{"compound": "monoclinic ZrO2", "space_group": "P21/c", "system": "F on O's site next to interstitial F, charge +1, spin 1/2, on the O site with 3 Zr at a mean 2.09 Å, about C1 symmetry, nucleus: Zr with 7 O at 2.05 to 2.27 Å, 3.53 Å from the atom with the most spin", "method": "PBEsol on HSE06 geometries", "remark": "the isotropic part is numerically unsure by about 3 MHz; the isotropic part lacks core polarization", "isotropic ⁹¹Zr hyperfine coupling a [MHz]": 2.15}